First-principles data

- 4H-SiC (P63mc), Ag on Si's site, 4H polytype, charge +1, spin 1, on the hexagonal site of Si, about C1 symmetry, nucleus: C with 3 Si at 1.85 to 1.86 Å and 1 Ag at 2.15 Å, with the most spin, mean of 2 alike: PBEsol on HSE06 geometries carbon-13 contact hyperfine coupling 15.0 MHz, b(¹³C) (where A∥ = a + 2b) 15.8 MHz, spin-up minus spin-down electron count in the atom's Voronoi cell 0.360 electrons